Calculated properties

Q: What does HSE06 give for F on O's site next to Y on Hf's site in monoclinic HfO2 [P21/c] (charge -1, spin 1/2, on the O site with 3 Hf at a mean 2.08 Å, about C1 symmetry, nucleus: Hf with 7 O at 2.04 to 2.26 Å, 5.65 Å from the atom with the most spin) (remark: hardly checked against measurements for such a metal; the orbital term is left out, and may be large; the isotropic part lacks core polarization)?
A: The isotropic hyperfine coupling constant of ¹⁷⁷Hf is 17.8 MHz and the dipolar ¹⁷⁷Hf hyperfine coupling constant T (A∥ = a_iso + 2T) is -0.43 MHz.

Q: What does HSE06 (relaxed in HSE06) + transition-state theory with r²SCAN prefactors give for V_O in a-In-Sn-O (In:Sn = 9:1) (averaged over sites) (remark: a learned potential made the glass; not checked against measurements; leaves out hops that are too fast for the theory, which lowers the mean)?
A: The log10 of the vacancy hop rate (s⁻¹), lowest-barrier hop, charge state +2, 100 °C is 5.0, the log10 of the vacancy hop rate (s⁻¹), lowest-barrier hop, charge state +2, 250 °C is 7.3 and the log10 of the vacancy hop rate (s⁻¹), lowest-barrier hop, charge state +2, 400 °C is 8.6.

Task: estimate the DD-PBE0 on HSE06 geometries result for C_O–Ti_In in bixbyite In2O3 (charge +2, spin 1/2, on the In site with 6 O at a mean 2.19 Å, about C1 symmetry, nucleus: In with 5 O at 2.13 to 2.22 Å and 1 C at 2.46 Å, 2.46 Å from the atom with the most spin).
Answer: ¹¹⁵In nuclear quadrupole coupling constant 140 MHz and spin-up minus spin-down electron count in the atom's Voronoi cell 0.048 electrons

Q: What does HSE06 give for Hf on Al's site next to Y on Al's site in alpha-Al2O3 [R-3c] (in its lowest form at each charge) (remark: its two charges lie on unlike sites or axes; not checked against measurements)?
A: The acceptor ionization energy (0/-) is 7.43 eV, the d(E_T − E_V)/dp, 0/-1 level is 23 meV/GPa and the pressure coefficient of the (0/-1) transition level relative to the conduction band, as depth below the CBM is 28 meV/GPa.

Task: estimate the r²SCAN+rVV10 result for the band of the O-H stretch of weakly hydrogen-bonded OH bonded to Hf and two La (one mode per cell) at the reacting site after the step O-HfCl3* + H2O → O-HfCl2(OH)* + HCl (earlier: HfCl4 binds at O-H and loses Cl as HCl) on hydroxylated hexagonal La2O3(0001), with 10.0 OH per nm² (1.2 nm² cell) (remark: such values missed their lab check in r2SCAN+rVV10; one of several forms of this termination; the product may have lower forms; rough for a hydrogen-bonded group).
Answer: anharmonic wavenumber estimated from a Morse potential 3521 cm-1

Q: What does HSE06 give for Mn on Hf's site in HfZrO4 [Pc] (polar orthorhombic phase, Hf and Zr in alternate (001) planes, charge 0, spin 3/2, about C1 symmetry, nucleus: O with 1 Mn at 1.90 Å, 1 Hf at 2.07 Å and 1 Zr at 2.21 Å, 1.9 Å from the atom with the most spin)?
A: The net p-electron spin within the atom's projector augmented-wave sphere is -0.038 electrons.

Task: estimate the LAK on r²SCAN geometries result for an In atom (neighbours O at 2.06, 2.06, 2.14, 2.25 and 2.26 Å; nearest metal Ga at 2.89 Å; 2.01 Å from the defect) at an O vacancy with one H 3.4 Å away (charge 0; as H on metal; the missing O was bonded to 2 In and 2 Ga; the metals nearest to the vacant site are Ga at 1.9 Å, In at 2.0 Å, Zn at 2.2 Å, Ga at 2.9 Å and Zn at 3.7 Å) in amorphous 3:2:1 indium-gallium-zinc oxide (remark: a learned potential made the glass; this form is never the stable one in HSE06).
Answer: s-projected atomic spin population (PAW sphere) 0.010 electrons, α minus β p-electron population in the atom's PAW sphere 0.011 electrons and d contribution to the atomic spin moment inside the PAW sphere 0.009 electrons

Task: estimate the PBEsol ΔSCF on r²SCAN geometries result for an O atom (bonded to 3 Hf at 2.06 to 2.36 Å and 1 Ti at 2.26 Å; 3.9 Å from the defect's centre; 3.1 Å into the monoclinic HfO2(001) from the electrode's outer plane) at Cl on C's site (0.8 Å into the electrode from the electrode's outer plane) in a stack of Ti3AlC–monoclinic HfO2–Ti3AlC junction with all three layers (001)-oriented (remark: atoms' shifts narrowly missed their lab check; one small model of the interface; includes a wider rearrangement of the stack; the stack's own moments are left out; the oxide's binding energies are probably too high).
Answer: O 1s XPS peak position in binding energy (E_F = 0, calibrated to one measured peak) 531.64 eV

Q: What does PBEsol give for randomly placed Ti vacancies in Ti5Si3 [P63/mcm] (6.2 per 100 lattice sites, or 10% of the Ti sites, begun with parallel moments) (remark: relaxed without spin)?
A: The atomic RMSD from ideal lattice sites is 0.09 Å and the maximum principal strain relative to the perfect crystal at equal volume, in any cell, ±2 percentage points is 0.8 %.

Q: What does LC-ωPBE-D3(BJ)/SMD//B3LYP-D4 give for the aqueous cleavage of the Ge-O bond of Ge(GeH3)3-OGeH3 (a cluster model of germanium's native oxide) by H2O2 (keeping its O-O bond) (3 additional explicit water molecules, 1 M etchant, direct pathway without adduct formation) (remark: this method missed its lab check; the change with temperature is unreliable; rough, as its top isn't a saddle)?
A: The common logarithm of the transition-state theory (TST) rate per bond per second in 1 molar etchant at 80 °C is -4.8.

Q: What does r²SCAN+rVV10//rev-vdW-DF2 give for the reaction SiH3CH3* → SiH2CH3* + H* on Si-terminated NbSi2(10-12) precovered with 5.2 I per nm² (1.53 nm² cell) (remark: the same calculation in rev-vdW-DF2 missed its lab check on clean surfaces' barriers; the surface itself rearranges; the layer rearranges into a higher form than its reference, and a lower one may exist; any barrier to entering the layer is left out)?
A: The saddle-point energy with respect to the gaseous reactant is -0.40 eV.

Q: What does r2SCAN give for a Ga atom (bonded to 4 O at 1.83 to 1.86 Å) (the higher in coupling of 2 such) in amorphous Ga-Zn-O with Ga:Zn = 1:1 (quenched, defect-free, sample ID 6) (remark: such values missed their lab check; a learned potential made the glass)?
A: The quadrupole interaction constant C_Q of the ⁷¹Ga nucleus is -8.6 MHz and the EFG tensor asymmetry is 0.75.